Calculated properties

## clean Si(001)-(2×1), reaction H2S(g) → SH* + H* (dissociative adsorption) at the two atoms of one dimer (bare Si and bare Si), surface cell area 2.36 nm²
rev-vdW-DF2//r²SCAN+rVV10 results
remark: r2SCAN+rVV10 missed its lab check on barriers
activation energy from the adsorbed state: 0.20 eV
E_TS relative to separated reactants: -0.72 eV
activation energy of the reverse reaction: 1.69 eV